Simulation summary

Calculations on EuBaO2 in R-3m with r2SCAN yield a calculated energy band gap of 0.00 eV. Measurements on InCl (P213) find a density of 4180 kg/m³ (298 K) and a cohesive energy of 2.95 eV per atom. With r2SCAN, we obtain for InCl in Fm-3m a theoretical density of 3.83 g/cm^3 and an atomisation energy per atom of 2.75 eV atom⁻¹.